Calculated properties

- Co(C6H18N4)(H2O)2²⁺ (aq), octahedral, quartet, ligand bound by 4 amine N; ligand, in any protonation state: triethylenetetramine: B3LYP-D4/C-PCM with no outer waters r_min(Co–N_amine) 2.155 angstrom, d_max(Co–N_amine) 2.184 angstrom, shortest cobalt–water bond length 2.195 angstrom, d_max(Co–OH2) 2.202 angstrom